According to r2SCAN+rVV10, Y-doped polar orthorhombic Hf$_{0.5}$Zr$_{0.5}$O$_2$ (Pca2₁) with Y on 12.5% of cation sites and charge-compensating vacancies on 3.12% of O sites ((001) film at -2% biaxial strain, one quasi-random Hf14Zr14Y4O62 cell, lowest unconstrained path found for polarization reversal in 32 formula units) has a volume per cation site (at the transition state) of 33.32 Å³ and a theoretical band gap (at the transition state) of 4.08 eV.
At the r2SCAN+rVV10 level, the HCl/α-MoO$_3$(010) adsorption system (5.4 molecules nm⁻², initially clean surface) (1.29 nm² cell) (remark: a rebuilt layer, which a real surface needn't reach; the slab may be too thin) shows a highest occupied level of the slab's upper half (relative to vacuum) of -8.46 eV and a lowest unoccupied level of the slab's upper half (relative to vacuum) of -6.47 eV.